Relaxed structures from a DFT study of these cases:
- N on O's site with added F near the interface of amorphous SiO2 on amorphous InGaZnO4
- N on O's site near the interface of amorphous SiO2 on amorphous InGaZnO4

They can include metastable forms and reference structures, such as a clean host or a free molecule. Learned potentials proposed many of the starting structures, and made any amorphous part.

A periodic cell (FGa20In20NO149Si35Zn20, charge +1, net moment 1 μB), relaxed in r2SCAN:
246
Lattice="11 0 0 0 11 0 0 0 26.3236" pbc="T T T"
Si 9.326 10.075 0.106
O 4.753 10.289 0.07
O 7.633 9.968 0.178
O 9.788 0.545 0.422
O 6.731 1.888 0.394
O 1.545 7.482 0.523
Zn 8.849 2.134 0.579
O 4.654 3.753 0.57
Zn 0.46 5.774 0.57
Ga 6.288 0.157 0.717
O 2.176 2.517 0.732
O 2.101 10.44 0.817
In 5.406 5.799 0.892
O 9.553 6.014 0.979
O 6.634 7.476 1.163
O 10.002 9.045 1.195
In 8.641 7.556 1.886
Ga 0.913 8.726 1.897
Zn 2.999 3.884 1.976
In 1.914 1.019 2.195
O 9.05 3.188 2.168
O 1.057 4.727 2.192
O 6.075 10.767 2.482
O 4.31 5.41 2.659
Zn 4.646 9.361 2.671
O 2.738 8.464 2.809
Ga 10.675 3.604 2.859
O 6.001 2.821 3.118
O 10.958 7.5 3.1
O 0.765 10.247 3.156
O 0.482 2.028 3.342
O 3.54 10.935 3.311
Zn 7.887 2.431 3.463
O 3.176 2.548 3.465
Ga 5.548 4.487 3.74
Zn 3.682 6.997 3.702
O 8.148 8.477 3.683
Zn 7.419 10.234 3.824
Zn 0.761 5.902 3.872
In 5.069 1.186 3.987
O 7.018 5.565 3.982
Ga 2.297 9.834 4.129
O 8.611 0.719 4.197
O 5.149 8.21 4.266
O 10.315 4.537 4.48
In 10.691 0.567 4.63
In 9.931 8.155 4.814
O 2.404 6.16 4.881
Zn 6.828 7.354 4.853
Ga 2.606 2.219 5.191
O 6.188 10.852 5.27
O 1.809 0.568 5.419
O 7.377 2.917 5.404
O 4.776 4.524 5.44
In 8.315 4.875 5.533
O 2.688 9.03 5.699
O 10.514 9.832 5.807
O 8.573 6.934 5.921
O 4.327 1.908 5.967
Zn 5.05 9.322 5.979
O 0.195 6.986 6.094
Zn 10.898 3.634 6.192
Ga 3.131 5.014 6.179
In 8.002 1.067 6.323
O 10.184 1.821 6.277
O 1.894 3.567 6.281
Ga 5.798 3.298 6.495
Ga 1.877 7.57 6.469
O 6.117 7.894 7.018
O 6.876 4.605 7.33
O 9.605 4.709 7.306
In 2.026 10.511 7.263
O 3.049 6.461 7.385
Ga 10.005 6.59 7.493
O 6.196 1.744 7.613
O 4.236 10.117 7.63
O 8.086 10.416 7.613
Zn 10.012 9.788 7.697
Ga 4.556 0.929 7.76
O 3.877 4.04 7.874
Ga 7.479 8.682 7.998
Zn 5.08 6.629 8.066
O 1.536 8.636 8.121
O 2.795 1.312 8.276
Zn 10.464 1.662 8.287
O 9.221 8.062 8.336
O 8.588 2.095 8.388
O 0.345 10.971 8.473
Ga 2.381 3.051 8.605
Ga 8.041 3.9 8.573
N 4.642 4.826 8.731
O 0.395 6.136 8.776
O 0.581 3.221 8.913
Ga 6.992 1.324 9.337
In 2.151 7.088 9.41
O 5.086 0.682 9.72
Ga 10.72 4.697 9.666
O 4.218 7.572 9.688
O 6.822 8.935 9.726
In 4.781 9.574 9.842
O 6.869 3.135 9.944
O 8.887 4.99 9.852
Zn 0.913 9.757 10.04
O 3.193 3.133 10.354
Zn 5.175 3.929 10.421
O 6.128 5.807 10.817
O 2.837 10.157 10.776
O 7.675 0.575 10.868
F 3.043 5.75 10.921
O 10.296 10.379 10.894
In 3.188 1.155 10.981
In 8.373 9.549 11.01
O 1.315 8.092 11.12
Ga 7.91 5.794 11.266
O 9.72 2.543 11.406
O 0.369 4.994 11.378
Ga 4.732 6.782 11.441
Zn 1.994 3.957 11.622
O 8.875 7.308 11.713
Ga 10.567 0.965 11.829
O 1.272 1.745 11.923
In 7.709 2.491 11.859
O 4.759 8.571 12.081
O 5.602 2.626 12.235
In 0.145 6.942 12.4
O 7.798 4.522 12.635
Zn 10.206 3.966 12.656
In 2.669 8.991 12.772
O 7.593 9.519 12.97
O 3.547 1.209 13.079
O 4.507 5.726 13.092
O 9.914 0.151 13.425
O 2.158 6.92 13.426
Si 5.063 1.637 13.49
O 2.37 4.195 13.5
O 5.901 0.241 13.558
Zn 8.504 7.898 13.634
Ga 5.748 9.27 13.569
O 10.187 5.617 13.72
O 10.395 8.476 13.674
O 1.349 10.276 13.747
Zn 7.888 0.21 13.915
In 6.038 4.317 13.896
Si 3.052 5.635 13.914
In 1.806 2.072 14.028
O 8.154 2.12 14.081
O 10.773 2.773 14.121
Si 10.814 9.97 14.137
O 6.569 7.764 14.42
O 4.054 9.282 14.515
O 5.16 2.636 14.722
Si 9.421 2.608 15.012
Si 9.721 5.526 15.263
O 3.381 5.67 15.496
O 8.615 6.729 15.471
O 9.04 4.091 15.567
O 6.345 5.342 15.578
Si 6.954 6.791 15.67
O 10.357 10.089 15.705
O 2.071 2.081 15.995
Si 4.03 9.746 16.09
O 9.721 1.61 16.243
O 0.009 5.742 16.184
O 5.381 10.627 16.24
O 7.886 10.826 16.423
O 2.723 10.584 16.496
Si 9.497 0.063 16.663
Si 3.563 5.138 17.022
O 4.39 3.772 17.059
O 6.602 7.471 17.081
O 4.18 8.52 17.114
Si 6.496 0.217 17.234
Si 2.442 1.057 17.158
O 6.294 1.812 17.386
O 2.071 4.946 17.644
Si 0.57 5.543 17.675
Si 4.953 2.564 17.945
Si 5.203 7.548 17.904
O 3.771 1.458 18.013
O 4.407 6.154 17.97
O 1.239 0.962 18.231
O 9.89 10.799 18.193
O 0.592 7.032 18.315
O 10.565 4.587 18.514
O 6.454 10.541 18.703
Si 10.893 0.74 19.069
O 10.048 2.101 19.303
O 5.366 3.128 19.412
O 5.685 8.111 19.352
O 2.62 8.151 19.638
Si 10.321 3.61 19.78
Si 1.182 7.41 19.756
Si 5.86 9.64 19.91
O 3.112 3.979 20.423
O 4.347 10.024 20.363
O 0.25 0.052 20.474
O 0.183 8.414 20.535
O 1.386 6.046 20.586
O 0.642 3.542 20.694
Si 4.696 3.87 20.666
O 9.099 4.152 20.718
O 5.21 5.399 20.86
Si 3.341 8.881 20.902
Si 1.785 4.577 21.096
O 6.745 9.795 21.245
Si 0.607 9.755 21.355
O 2.181 9.64 21.734
O 4.06 7.715 21.791
O 4.974 3.034 22.02
Si 5.006 6.436 22.084
Si 8.825 3.97 22.302
O 6.491 6.952 22.415
O 7.548 3.03 22.55
O 1.944 4.704 22.693
O 10.821 9.841 22.741
Si 6.749 10.369 22.782
O 6.067 0.835 22.863
O 8.903 8.037 22.852
Si 6.107 2.433 22.994
O 10.17 3.42 23.005
O 8.542 5.404 23.077
O 8.324 10.602 23.132
Si 7.851 6.887 23.238
O 4.381 5.587 23.348
Si 9.432 9.472 23.427
O 6.07 9.365 23.831
Si 2.932 5.064 23.902
O 5.766 2.883 24.517
Si 10.585 3.425 24.576
O 2.354 6.346 24.729
O 0.757 2.342 24.823
O 2.983 3.704 24.8
O 7.566 6.936 24.846
O 9.702 9.39 25.01
O 3.01 0.926 25.138
O 2.825 9.088 25.081
O 10.92 4.917 25.169
O 9.147 3.158 25.32
Si 2.264 2.373 25.434
In 8.713 5.257 25.608
In 6.181 8.46 25.637
Si 2.745 7.576 25.709
Si 3.153 10.474 25.901
Si 5.954 3.208 26.087
O 4.3 7.286 26.189
O 6.889 4.545 26.306

A periodic cell (FGa20In20NO149Si35Zn20, charge +2, net moment 2 μB), relaxed in r2SCAN:
246
Lattice="11 0 0 0 11 0 0 0 26.3236" pbc="T T T"
Si 9.333 10.087 0.104
O 4.729 10.269 0.135
O 7.638 9.963 0.181
O 6.733 1.882 0.392
O 9.787 0.55 0.462
O 1.555 7.464 0.517
Zn 8.845 2.142 0.582
O 4.663 3.742 0.582
Zn 0.46 5.767 0.558
Ga 6.294 0.152 0.713
O 2.186 2.496 0.747
O 2.058 10.406 0.814
In 5.416 5.793 0.872
O 9.552 6.008 0.977
O 6.625 7.485 1.169
O 10.017 9.047 1.182
In 8.642 7.568 1.855
Ga 0.927 8.745 1.852
Zn 3.015 3.869 1.969
In 1.9 1 2.194
O 9.07 3.173 2.19
O 1.064 4.708 2.184
O 6.095 10.778 2.488
Zn 4.659 9.373 2.604
O 4.333 5.402 2.655
O 2.779 8.47 2.773
Ga 10.697 3.582 2.869
O 6.035 2.804 3.141
O 10.993 7.512 3.08
O 0.783 10.236 3.173
O 3.537 10.95 3.296
O 0.515 2.02 3.386
Zn 7.917 2.406 3.48
O 3.197 2.585 3.514
Ga 5.566 4.474 3.723
Zn 3.727 7.011 3.65
O 8.183 8.479 3.673
Zn 0.762 5.902 3.82
Zn 7.436 10.228 3.82
In 5.079 1.175 3.98
O 7.024 5.558 3.991
Ga 2.329 9.799 4.109
O 8.64 0.703 4.228
O 5.178 8.226 4.243
O 10.357 4.513 4.505
In 10.72 0.545 4.657
O 2.417 6.171 4.82
Zn 6.858 7.365 4.816
In 9.975 8.15 4.794
Ga 2.629 2.194 5.216
O 6.206 10.855 5.273
O 7.42 2.917 5.432
O 4.788 4.491 5.434
O 1.832 0.559 5.453
In 8.335 4.88 5.519
O 2.732 9.003 5.682
O 10.574 9.801 5.824
O 8.611 6.933 5.904
O 4.348 1.892 5.99
Ga 3.137 5.014 6.046
Zn 5.069 9.328 5.957
O 0.237 6.953 6.08
Zn 10.89 3.61 6.221
In 8.02 1.045 6.336
O 10.217 1.793 6.321
O 1.963 3.554 6.411
Ga 5.831 3.267 6.485
Ga 1.923 7.536 6.459
O 6.152 7.904 7.006
O 6.833 4.627 7.342
O 9.59 4.702 7.313
O 3.13 6.361 7.346
In 2.047 10.473 7.266
Ga 10.022 6.582 7.465
O 6.223 1.708 7.611
O 4.248 10.102 7.637
O 8.136 10.402 7.62
Zn 10.047 9.749 7.702
Ga 4.569 0.914 7.765
O 4.099 3.921 7.946
Zn 5.037 6.734 8.046
Ga 7.507 8.683 8.011
O 1.589 8.575 8.075
O 2.802 1.31 8.294
Zn 10.442 1.609 8.333
O 9.242 8.035 8.34
O 8.584 2.115 8.422
Ga 2.317 3.042 8.516
O 0.378 10.93 8.497
Ga 8.018 3.921 8.575
N 4.649 4.762 8.733
O 0.42 6.093 8.747
O 0.545 3.198 8.935
Ga 6.983 1.347 9.35
In 2.115 7.091 9.443
O 5.071 0.691 9.726
Ga 10.689 4.696 9.668
O 4.207 7.56 9.664
O 6.822 8.941 9.73
O 6.816 3.16 9.935
O 8.861 5.007 9.857
In 4.781 9.577 9.864
Zn 0.901 9.804 10.106
O 3.199 3.193 10.293
Zn 5.158 3.891 10.613
O 6.078 5.774 10.802
O 2.832 10.168 10.782
O 7.646 0.596 10.882
In 3.168 1.182 10.929
F 3.047 5.757 10.916
O 10.262 10.431 10.895
In 8.352 9.574 11.047
O 1.288 8.116 11.121
Ga 7.873 5.803 11.268
O 9.7 2.583 11.403
O 0.352 5.02 11.37
Ga 4.714 6.779 11.459
Zn 1.947 3.93 11.597
O 8.825 7.323 11.716
Ga 10.544 1.007 11.845
O 1.26 1.793 11.884
In 7.698 2.497 11.877
O 4.753 8.572 12.066
O 5.576 2.638 12.222
In 0.138 6.955 12.416
O 7.755 4.534 12.638
Zn 10.188 3.999 12.662
In 2.662 9.014 12.79
O 3.518 1.228 13.037
O 7.584 9.541 13.011
O 4.502 5.71 13.09
O 9.886 0.181 13.427
O 2.16 6.928 13.408
O 5.872 0.254 13.539
Si 5.028 1.642 13.473
O 2.348 4.201 13.47
Zn 8.489 7.901 13.644
Ga 5.739 9.272 13.574
O 10.163 5.642 13.723
O 10.38 8.504 13.652
O 1.325 10.313 13.72
Si 3.04 5.631 13.904
Zn 7.85 0.223 13.996
In 1.794 2.088 14.021
In 6.043 4.322 13.959
O 8.129 2.142 14.085
O 10.754 2.782 14.103
Si 10.794 9.998 14.127
O 6.541 7.74 14.395
O 4.043 9.287 14.508
O 5.127 2.638 14.706
Si 9.408 2.624 15.01
Si 9.707 5.547 15.275
O 3.37 5.659 15.482
O 8.6 6.752 15.475
O 9.027 4.109 15.559
O 6.344 5.352 15.627
Si 6.937 6.811 15.678
O 10.348 10.103 15.696
O 2.066 2.108 15.983
Si 4.013 9.757 16.088
O 9.712 1.623 16.233
O 10.997 5.758 16.188
O 5.38 10.618 16.226
O 7.874 10.845 16.392
O 2.711 10.61 16.463
Si 9.489 0.076 16.658
Si 3.554 5.139 17.017
Si 2.427 1.075 17.145
O 4.385 3.776 17.051
O 6.574 7.525 17.065
O 4.143 8.536 17.119
Si 6.484 0.218 17.229
O 6.277 1.812 17.373
O 2.062 4.947 17.634
Si 0.563 5.548 17.681
Si 4.941 2.569 17.944
Si 5.178 7.567 17.902
O 3.755 1.466 18.006
O 4.4 6.163 17.951
O 1.213 0.973 18.2
O 9.868 10.808 18.187
O 0.59 7.031 18.326
O 10.557 4.585 18.51
O 6.448 10.539 18.695
Si 10.881 0.746 19.062
O 10.034 2.103 19.302
O 5.668 8.116 19.35
O 5.361 3.132 19.406
O 2.619 8.139 19.652
Si 10.317 3.611 19.781
Si 1.176 7.407 19.771
Si 5.851 9.644 19.91
O 3.112 3.995 20.409
O 4.338 10.028 20.362
O 0.261 0.053 20.456
O 0.178 8.416 20.541
O 1.367 6.043 20.605
O 0.643 3.532 20.685
Si 4.695 3.881 20.661
O 9.102 4.159 20.725
O 5.214 5.408 20.858
Si 3.338 8.88 20.911
Si 1.782 4.57 21.096
O 6.735 9.794 21.245
Si 0.606 9.762 21.35
O 2.177 9.64 21.74
O 4.064 7.72 21.803
O 4.969 3.044 22.016
Si 5.008 6.436 22.088
Si 8.828 3.971 22.306
O 6.493 6.952 22.43
O 7.543 3.041 22.555
O 1.949 4.671 22.694
O 10.811 9.866 22.73
Si 6.736 10.376 22.781
O 6.057 0.843 22.85
O 8.905 8.044 22.861
Si 6.101 2.439 22.987
O 10.171 3.41 23.008
O 8.553 5.406 23.091
O 8.309 10.607 23.136
Si 7.858 6.89 23.242
O 4.383 5.578 23.348
Si 9.429 9.488 23.422
O 6.047 9.388 23.843
Si 2.937 5.043 23.898
O 5.758 2.878 24.515
Si 10.589 3.413 24.577
O 2.354 6.325 24.723
O 0.758 2.329 24.839
O 2.987 3.689 24.812
O 7.574 6.94 24.854
O 9.713 9.421 25.005
O 2.83 9.072 25.082
O 3.009 0.905 25.162
O 10.923 4.905 25.169
O 9.149 3.15 25.322
Si 2.267 2.358 25.442
In 8.721 5.252 25.595
In 6.184 8.453 25.626
Si 2.75 7.555 25.697
Si 3.139 10.451 25.914
Si 5.956 3.2 26.081
O 4.308 7.271 26.175
O 6.895 4.537 26.3

A periodic cell (FGa20In20NO149Si35Zn20), relaxed in r2SCAN:
246
Lattice="11 0 0 0 11 0 0 0 26.3236" pbc="T T T"
Si 9.294 10.087 0.093
O 4.725 10.309 0.051
O 7.603 9.989 0.173
O 9.763 0.563 0.367
O 6.697 1.896 0.385
O 4.62 3.767 0.549
Zn 0.434 5.788 0.541
O 1.516 7.498 0.518
Zn 8.807 2.137 0.571
Ga 6.249 0.169 0.722
O 2.144 2.537 0.71
O 2.073 10.472 0.799
In 5.387 5.809 0.901
O 9.534 6.029 0.97
O 6.646 7.465 1.142
O 9.97 9.07 1.188
In 8.641 7.566 1.913
Ga 0.869 8.745 1.904
Zn 2.947 3.914 1.975
O 0.989 4.724 2.147
In 1.866 1.048 2.18
O 8.977 3.197 2.151
O 6.024 10.784 2.481
O 4.27 5.426 2.636
Zn 4.579 9.398 2.692
Ga 10.604 3.619 2.836
O 2.66 8.505 2.813
O 5.952 2.846 3.107
O 10.862 7.519 3.082
O 0.703 10.287 3.127
O 0.411 2.044 3.316
O 3.488 10.965 3.306
O 3.123 2.556 3.43
Zn 7.827 2.476 3.487
Ga 5.502 4.51 3.741
Zn 3.609 7.019 3.69
O 8.096 8.516 3.683
Zn 0.673 5.906 3.827
Zn 7.357 10.266 3.847
In 5.013 1.224 3.995
O 6.969 5.603 3.953
Ga 2.22 9.897 4.134
O 8.543 0.763 4.209
O 5.083 8.225 4.248
O 10.215 4.564 4.443
In 10.627 0.594 4.628
O 2.318 6.118 4.75
Zn 6.769 7.384 4.846
In 9.869 8.167 4.828
Ga 2.542 2.248 5.163
O 6.109 10.877 5.27
O 1.748 0.595 5.404
O 7.277 2.993 5.443
O 4.723 4.577 5.419
In 8.238 4.915 5.533
O 2.629 9.087 5.69
O 10.546 9.83 5.778
O 8.512 6.962 5.917
O 4.262 1.942 5.954
Zn 4.987 9.313 5.976
O 1.787 3.622 6.129
Ga 3.041 5.05 6.114
O 0.15 7.005 6.099
Zn 10.832 3.656 6.154
In 7.924 1.135 6.337
O 10.109 1.848 6.267
Ga 1.794 7.662 6.487
Ga 5.655 3.394 6.586
O 6.098 7.889 6.984
O 3.079 6.586 7.164
O 9.535 4.728 7.289
In 1.997 10.533 7.276
O 6.777 4.681 7.421
Ga 10.016 6.583 7.531
O 8.08 10.388 7.481
O 6.141 1.796 7.629
O 4.219 10.127 7.619
Ga 4.524 0.939 7.735
Zn 9.982 9.814 7.659
O 3.792 4.042 7.796
Ga 7.472 8.678 7.946
Zn 5.145 6.545 8.024
O 1.592 8.617 8.197
O 2.776 1.315 8.259
Zn 10.439 1.67 8.271
O 9.22 8.068 8.327
O 8.543 2.11 8.395
O 0.307 10.968 8.449
Ga 8.038 3.929 8.566
Ga 2.417 3.059 8.654
O 0.439 6.098 8.752
O 0.594 3.207 8.87
N 4.136 5.096 8.855
In 2.367 6.842 9.31
Ga 6.921 1.368 9.376
O 5.087 0.676 9.717
Ga 10.778 4.668 9.681
O 4.31 7.578 9.723
O 6.85 8.986 9.673
In 4.78 9.571 9.815
O 8.942 4.942 9.877
O 6.833 3.185 9.96
Zn 0.953 9.579 9.985
Zn 5.215 4.161 10.127
O 3.228 3.087 10.378
O 7.711 0.596 10.848
O 6.215 5.865 10.829
O 2.868 10.14 10.794
In 8.41 9.55 10.95
O 10.365 10.304 10.877
In 3.236 1.131 11.04
O 1.428 7.975 11.081
F 3.12 5.846 11.185
Ga 7.984 5.772 11.3
O 9.786 2.487 11.417
O 0.475 4.944 11.371
Ga 4.814 6.805 11.494
Zn 2.174 4.03 11.655
O 8.964 7.28 11.704
Ga 10.642 0.894 11.81
In 7.766 2.516 11.854
O 1.327 1.674 11.976
O 4.812 8.577 12.126
O 5.718 2.543 12.349
In 0.222 6.91 12.385
Zn 10.364 3.887 12.652
O 7.834 4.513 12.661
In 2.71 8.946 12.753
O 7.63 9.486 12.902
O 3.629 1.161 13.134
O 4.604 5.753 13.193
O 9.98 0.094 13.411
O 2.201 6.915 13.509
Si 5.144 1.583 13.578
O 2.465 4.189 13.55
Zn 8.558 7.892 13.603
Ga 5.796 9.248 13.608
O 5.974 0.181 13.674
O 10.261 5.557 13.694
O 10.452 8.424 13.689
Zn 7.97 0.184 13.813
O 1.409 10.212 13.784
In 6.065 4.26 13.912
In 1.886 2.045 14.046
Si 3.128 5.646 13.971
O 8.233 2.08 14.079
Si 10.87 9.918 14.148
O 10.853 2.73 14.155
O 6.671 7.785 14.467
O 4.099 9.246 14.555
O 5.194 2.59 14.81
Si 9.484 2.568 15.019
Si 9.789 5.481 15.236
O 8.692 6.684 15.468
O 9.106 4.053 15.568
O 6.41 5.319 15.576
O 3.426 5.674 15.561
Si 7.035 6.758 15.681
O 10.377 10.05 15.707
O 2.113 2.023 16.021
Si 4.072 9.705 16.122
O 0.082 5.695 16.159
O 9.766 1.571 16.258
O 5.399 10.615 16.3
O 7.919 10.794 16.481
O 2.757 10.522 16.559
Si 9.529 0.026 16.673
O 4.405 3.749 17.101
Si 3.604 5.129 17.073
O 6.681 7.412 17.112
O 4.252 8.471 17.136
Si 2.486 1.009 17.188
Si 6.532 0.202 17.267
O 6.337 1.8 17.427
O 2.108 4.962 17.701
Si 0.597 5.532 17.667
Si 5.28 7.507 17.925
O 3.814 1.422 18.042
Si 4.984 2.538 17.968
O 4.474 6.119 18.026
O 9.948 10.765 18.201
O 1.291 0.941 18.276
O 0.569 7.029 18.296
O 10.584 4.575 18.5
O 6.486 10.535 18.743
Si 10.924 0.727 19.077
O 10.073 2.089 19.287
O 5.376 3.104 19.443
O 5.742 8.087 19.375
O 2.601 8.149 19.614
Si 1.16 7.416 19.734
Si 10.332 3.6 19.763
Si 5.878 9.62 19.924
O 3.113 4.009 20.419
O 4.353 9.993 20.351
O 0.248 0.064 20.505
O 0.169 8.426 20.517
O 1.356 6.056 20.572
O 0.643 3.545 20.694
Si 4.692 3.86 20.677
O 9.093 4.134 20.685
O 5.239 5.375 20.882
Si 3.331 8.862 20.881
Si 1.777 4.595 21.087
O 6.741 9.789 21.269
Si 0.604 9.751 21.358
O 2.18 9.624 21.724
O 4.033 7.685 21.765
O 4.929 3.016 22.034
Si 5.001 6.429 22.083
Si 8.801 3.973 22.268
O 6.471 6.983 22.412
O 7.514 3.042 22.514
O 1.933 4.738 22.682
O 8.891 8.042 22.833
O 10.826 9.82 22.752
Si 6.749 10.374 22.797
O 6.064 0.838 22.874
Si 6.087 2.437 22.993
O 10.135 3.418 22.987
O 8.518 5.413 23.02
O 8.329 10.611 23.129
Si 7.839 6.891 23.218
O 4.374 5.593 23.354
Si 9.424 9.468 23.424
O 6.072 9.374 23.847
Si 2.919 5.079 23.899
O 5.758 2.9 24.51
Si 10.552 3.439 24.558
O 2.345 6.356 24.734
O 0.73 2.362 24.8
O 2.962 3.71 24.778
O 7.558 6.931 24.825
O 9.669 9.375 25.008
O 2.981 0.94 25.113
O 10.884 4.937 25.136
O 2.801 9.101 25.076
O 9.12 3.171 25.311
Si 2.236 2.386 25.417
In 8.684 5.266 25.617
In 6.176 8.462 25.648
Si 2.725 7.593 25.716
Si 3.126 10.494 25.89
Si 5.925 3.22 26.084
O 4.281 7.307 26.199
O 6.864 4.553 26.307

A periodic cell (FGa20In20NO149Si35Zn20, charge +4), relaxed in r2SCAN:
246
Lattice="11 0 0 0 11 0 0 0 26.3236" pbc="T T T"
Si 9.399 10.15 0.111
O 4.766 10.229 0.176
O 7.711 9.964 0.27
O 6.768 1.879 0.44
Zn 0.561 5.753 0.456
O 9.847 0.586 0.575
Zn 8.878 2.161 0.586
O 4.702 3.739 0.609
O 1.635 7.446 0.564
Ga 6.322 0.141 0.746
O 2.171 2.465 0.728
In 5.489 5.763 0.941
O 9.663 5.99 0.921
O 2.121 10.364 0.862
O 10.159 9.058 1.09
O 6.685 7.466 1.227
In 8.772 7.606 1.673
Zn 3.029 3.86 1.91
Ga 0.974 8.764 1.856
O 9.106 3.318 2.131
O 1.136 4.752 2.147
In 1.905 0.999 2.199
O 6.035 10.776 2.514
Zn 4.551 9.419 2.589
O 4.249 5.441 2.664
Ga 10.766 3.628 2.787
O 2.735 8.471 2.859
O 5.957 2.786 3.137
O 10.991 7.553 3.141
O 0.738 10.279 3.184
Zn 7.832 2.523 3.281
O 0.529 2.071 3.359
O 8.222 8.588 3.435
O 3.495 10.945 3.407
O 3.194 2.594 3.477
O 6.991 5.461 3.554
Ga 5.445 4.439 3.709
Zn 0.887 5.961 3.744
Zn 7.542 10.352 3.705
Zn 3.635 6.99 3.763
In 5.061 1.168 4.036
Zn 6.781 7.344 3.984
O 8.606 0.928 4.061
Ga 2.242 9.819 4.172
O 5.122 8.253 4.269
O 10.461 4.585 4.44
In 10.656 0.627 4.604
In 9.835 8.19 4.781
In 8.464 4.884 5.044
O 2.372 6.176 5.038
Ga 2.567 2.224 5.166
O 6.381 10.933 5.258
O 1.713 0.614 5.486
O 7.33 3.179 5.457
O 4.832 4.733 5.456
O 8.211 6.897 5.539
O 9.892 9.999 5.727
O 2.315 8.989 5.753
O 4.301 1.956 5.944
Zn 5.301 9.381 5.931
In 7.963 1.192 6.185
O 10.073 1.928 6.233
Zn 10.864 3.726 6.247
O 10.977 7.133 6.237
O 1.892 3.561 6.366
Ga 3.208 5.021 6.36
Ga 1.768 7.445 6.513
Ga 5.704 3.468 6.588
Zn 6.833 6.59 6.863
O 9.383 4.855 7.179
O 6.252 8.288 7.294
O 4.227 10.258 7.29
In 2.137 10.493 7.29
O 6.296 1.9 7.512
O 6.668 4.873 7.58
O 2.763 6.325 7.611
Zn 9.978 9.865 7.641
Ga 4.673 0.964 7.708
Ga 9.967 6.592 7.69
O 4.068 3.907 7.867
O 8.018 10.813 8.002
Zn 10.501 1.69 8.186
O 9.107 8.161 8.239
O 1.556 8.637 8.328
O 0.371 10.997 8.332
Ga 2.407 3.116 8.358
Ga 7.473 9.071 8.384
O 2.886 1.314 8.471
Ga 8.075 4.072 8.52
O 8.736 2.341 8.559
O 0.617 3.221 8.857
O 0.148 6.026 8.971
Ga 7.254 1.258 9.199
O 5.071 7.144 9.16
O 5.37 0.723 9.543
N 5.42 6.143 9.517
In 1.897 6.949 9.488
Zn 4.982 3.638 9.641
O 6.776 3.281 9.813
Zn 0.854 9.686 9.926
Ga 10.716 4.445 9.952
O 8.887 5.029 9.984
O 6.939 9.116 10.169
O 3.199 3.281 10.285
In 5.059 9.937 10.555
F 3.33 6.056 10.691
O 10.284 10.445 10.709
In 2.841 1.257 10.758
O 7.932 0.829 10.948
O 2.973 10.186 10.861
O 6.291 6.285 11.033
O 1.296 8.148 11.194
O 9.936 2.863 11.386
O 0.697 5.106 11.388
Ga 8.084 5.894 11.445
In 8.454 9.823 11.494
In 7.845 2.843 11.582
Ga 10.424 1.05 11.652
Zn 2.605 4.394 11.708
O 1.159 1.594 11.918
O 8.937 7.464 11.926
O 4.643 8.344 12.155
O 5.865 2.6 12.377
Ga 5.215 6.597 12.484
In 0.139 6.965 12.46
O 5.484 10.82 12.482
O 7.718 4.617 12.722
O 3.562 1.519 12.83
Zn 10.986 3.9 12.847
In 2.595 8.974 12.774
Si 5.138 1.312 13.068
O 4.175 5.287 13.102
O 9.787 0.041 13.182
O 2.105 6.925 13.529
O 2.006 4.192 13.601
Ga 5.622 9.201 13.593
O 7.465 9.589 13.589
O 10.248 5.552 13.714
O 10.497 8.519 13.799
O 1.34 10.416 13.791
Zn 8.613 8.01 13.855
In 1.81 1.688 13.994
O 6.198 7.256 14.019
Si 2.829 5.544 14.059
Si 10.771 10.085 14.1
O 8.242 2.122 14.186
O 10.851 2.555 14.233
In 6.56 3.467 14.26
Zn 7.494 0.348 14.485
O 5.734 1.399 14.573
O 4.033 9.354 14.553
Si 9.519 2.588 15.118
Si 9.681 5.523 15.219
O 8.4 6.611 15.248
Si 6.721 6.47 15.41
O 6.226 4.977 15.475
O 9.046 4.081 15.553
O 3.29 5.66 15.584
O 10.291 10.294 15.641
O 2.268 2.009 15.901
O 10.855 5.841 16.241
Si 3.976 9.678 16.185
O 9.672 1.7 16.439
O 5.408 10.406 16.42
O 7.858 10.895 16.498
O 2.692 10.538 16.575
O 6.335 7.317 16.703
Si 9.488 0.127 16.761
O 4.291 3.675 17.02
Si 3.46 5.054 17.086
O 3.99 8.358 17.083
Si 2.43 1.047 17.166
Si 6.452 0.194 17.362
O 6.188 1.787 17.378
O 1.95 4.883 17.65
Si 0.462 5.532 17.718
Si 5.117 7.443 17.804
Si 4.866 2.535 18.008
O 4.372 6.031 18.012
O 1.13 1.069 18.108
O 3.71 1.41 18.109
O 9.9 10.759 18.251
O 0.529 6.997 18.378
O 10.469 4.535 18.509
O 6.526 10.596 18.84
Si 10.903 0.755 19.099
O 5.795 8.085 19.128
O 10 2.063 19.382
O 5.318 3.152 19.421
O 2.606 8.014 19.683
Si 10.294 3.587 19.819
Si 1.121 7.377 19.822
Si 5.879 9.54 19.897
O 4.341 9.887 20.259
O 0.426 0.076 20.444
O 3.128 4.128 20.44
O 0.168 8.461 20.536
O 0.666 3.511 20.658
Si 4.699 3.901 20.707
O 1.23 6.036 20.701
O 9.093 4.162 20.756
O 5.338 5.377 20.917
Si 3.353 8.784 20.906
Si 1.753 4.581 21.14
O 6.682 9.618 21.283
Si 0.667 9.772 21.358
O 4.133 7.665 21.792
O 2.228 9.57 21.755
O 4.931 3.013 22.035
Si 5.07 6.395 22.146
Si 8.817 3.958 22.335
O 7.509 3.06 22.582
O 6.524 6.939 22.556
O 1.935 4.641 22.738
O 10.849 9.914 22.716
O 6.059 0.806 22.755
Si 6.743 10.337 22.763
O 8.963 8.049 22.898
Si 6.083 2.395 22.983
O 10.169 3.357 22.985
O 8.326 10.612 23.018
O 8.593 5.394 23.149
Si 7.925 6.897 23.311
O 4.39 5.531 23.367
Si 9.456 9.532 23.388
Si 2.951 4.994 23.927
O 6.11 9.422 23.919
O 5.747 2.762 24.537
Si 10.622 3.344 24.544
O 0.785 2.25 24.79
O 3.016 3.628 24.817
O 2.398 6.265 24.796
O 7.683 6.967 24.93
O 9.72 9.568 24.973
O 10.978 4.827 25.139
O 2.883 9.028 25.107
O 3.039 0.851 25.179
O 9.18 3.094 25.294
Si 2.279 2.3 25.426
In 8.773 5.189 25.586
Si 2.822 7.516 25.737
In 6.226 8.432 25.669
Si 3.181 10.408 25.935
Si 5.973 3.173 26.079
O 6.911 4.517 26.243
O 4.383 7.24 26.204
